Calculations on an O atom (bonded to 1 H at 1.00 Å and 2 Ge at 1.85 to 1.93 Å; bonded to the added H; 1.7 Å into the amorphous GeO2 from the interface) at interstitial H (charge +1; 1.7 Å into the amorphous GeO2 from the interface) in a stack of Ge(001)–GeO2 interface with HSE06 ΔSCF (remark: atoms' shifts narrowly missed their lab check; one small model of the interface) yield a core-level O 1s binding-energy shift (relative to the mean line inside the amorphous GeO2 without the defect) of 2.00 eV.
Calculations on an O atom (neighbours Ga at 1.83 Å (which has 4 O), Ga at 1.83 Å (4 O), Zn at 1.95 Å (4 O)) in a-Ga-Zn-O (cation ratio Ga:Zn = 1:1) (defect-free, quenched sample 5) with HSE06 ΔSCF on r2SCAN geometries (remark: not checked against measurements; a learned potential made the glass) yield a core-level O 1s binding-energy shift (relative to its element's mean in the defect-free film) of 0.24 eV.
With r2SCAN ΔSCF, we obtain for an O atom (neighbours Zn at 1.89 Å (which has 3 O), Zn at 1.99 Å (4 O), Zn at 2.10 Å (6 O), In at 2.19 Å (6 O); 2.65 Å from the defect) at an O vacancy (charge 0; the missing O was bonded to 1 In and 3 Zn; nearest metals In at 1.9 Å, Zn at 2.0 Å, Zn at 2.3 Å, Zn at 2.4 Å and In at 2.9 Å) in a-In-Zn-O (cation ratio In:Zn = 1:1) (remark: not checked against measurements; a learned potential made the glass; it may ionize in a larger cell) a core-level O 1s binding-energy shift (relative to its element's mean in the defect-free film) of 0.08 eV.
Calculations on an O atom (bonded to 3 Hf at 2.10 to 2.45 Å and 1 La at 2.29 Å; bonded to the added La; 3.2 Å into the monoclinic HfO2(010) from the electrode's outer plane) at La on Ti's site (1.0 Å outside the electrode's outer plane) in a stack of TiN(001)/m-HfO2(010)/TiN(001) stack with r2SCAN ΔSCF (remark: atoms' shifts narrowly missed their lab check; one small model of the interface; the stack has a lower, rebuilt form; includes a wider rearrangement of the stack) yield a core-level O 1s binding-energy shift (relative to the same atom without the defect) of 0.48 eV.
With HSE06 ΔSCF on r2SCAN+rVV10 geometries, we obtain for an O atom (bonded to Mo, and to C of the surface) of intact adsorbed MoO2Cl2 on clean diamond(100)-(2×1) surface with symmetric dimers (coverage 0.99 per nm²) (remark: not checked against measurements; partly dissociated, with a bond stretched by over 18%) a core-level O 1s binding-energy shift (relative to O bonded to Mo in gaseous MoO2Cl2) of -1.47 eV.
With r2SCAN ΔSCF on HSE06 geometries, we obtain for an O atom (bonded to 3 Hf at 2.01 to 2.09 Å; 2.4 Å from the defect's centre; 3.3 Å into the monoclinic HfO2 from the interface) at an O vacancy (charge 0; 2.5 Å into the monoclinic HfO2 from the interface) in a stack of m-HfO2(001) on a-SiO2 (remark: atoms' shifts narrowly missed their lab check; one small model of the interface) a core-level O 1s binding-energy shift (relative to the same atom without the defect) of 0.03 eV.
With r2SCAN ΔSCF, we obtain for an O atom (neighbours Ga at 1.90 Å (which has 4 O), Ga at 2.00 Å (3 O), Ga at 2.02 Å (3 O), In at 2.31 Å (6 O); 2.87 Å from the defect) at an O vacancy holding one H (charge -1; as H on metal; the missing O was bonded to 3 Ga; nearest metals Ga at 2.0 Å, Ga at 2.2 Å, Ga at 2.2 Å, Ga at 3.4 Å and In at 3.5 Å) in a-In-Ga-O (cation ratio In:Ga = 1:5) (remark: not checked against measurements; a learned potential made the glass; it may ionize in a larger cell; metals trap two of the electrons, and in HSE06 such forms are almost never as stable as charge +1; without the cell's charged background, about 0.2 eV higher per unit of positive charge) a core-level O 1s binding-energy shift (relative to its element's mean in the defect-free film) of 0.17 eV.
Calculations on an O atom (bonded to 1 Al at 1.88 Å and 2 Ge at 1.91 to 1.92 Å; 4.2 Å from the defect's centre; 0.6 Å into the amorphous Al2O3 from the interface) at a Ge dangling bond (backed by three Ge) with N in place of the Ge (charge -1; spin moment 1 μB; 1.2 Å into the Ge from the interface) in a stack of Ge(001)–Al2O3 interface with r2SCAN ΔSCF on HSE06 geometries (remark: atoms' shifts narrowly missed their lab check; one small model of the interface; the mean of any spin-split line) yield a core-level O 1s binding-energy shift (relative to the mean line inside the amorphous Al2O3 without the defect) of 0.31 eV.
Calculations on an O atom (of a hydroxyl; neighbours In at 2.09 Å (which has 5 O), In at 2.28 Å (6 O), In at 2.41 Å (6 O); H at 0.972 Å; 0.97 Å from the defect) at interstitial H (charge +1; as a hydroxyl; nearest metals In at 2.5 Å, In at 2.5 Å, In at 2.8 Å, In at 3.0 Å and In at 3.3 Å) in amorphous In-Ga-Zn oxide (In:Ga:Zn = 4:1:1) with HSE06 ΔSCF on r2SCAN geometries (remark: a learned potential made the glass; without the cell's charged background, about 0.2 eV higher per unit of positive charge) yield a core-level O 1s binding-energy shift (relative to its element's mean in the defect-free film) of 1.70 eV.
With HSE06 ΔSCF on r2SCAN geometries, we obtain for an O atom (neighbours In at 2.11 Å (which has 5 O), In at 2.12 Å (6 O), In at 2.29 Å (5 O), In at 2.57 Å (6 O); 2.57 Å from the defect) at an O vacancy (charge 0; the missing O was bonded to 3 In; nearest metals In at 1.6 Å, In at 1.9 Å, In at 2.3 Å, In at 3.3 Å and In at 3.5 Å) in a-In-Ga-O (cation ratio In:Ga = 2:1) (remark: not checked against measurements; a learned potential made the glass) a core-level O 1s binding-energy shift (relative to its element's mean in the defect-free film) of 0.00 eV.
With HSE06 ΔSCF on r2SCAN geometries, we obtain for O on N's site next to S on N's site in BN (space group F-43m) (charge 0, atom: O with 3 B at 1.46 to 1.58 Å, part of the defect) (remark: such values missed their lab check) a core-level O 1s binding-energy shift (relative to O on N's site at charge +1) of -2.48 eV.
With HSE06 ΔSCF on r2SCAN+rVV10 geometries, we obtain for an O atom (bonded to C; one of 2 alike) of intact adsorbed Co(CO)3(NO) on a-HfO2 with OH coverage of 6.7 nm⁻² (coverage 0.84 per nm²) (remark: not checked against measurements; one small patch, and a learned potential made the glass; less sure, as electrons probably drifted into a level that the hole pulls down) a core-level O 1s binding-energy shift (relative to O bonded to C in gaseous Co(CO)3(NO)) of -0.88 eV.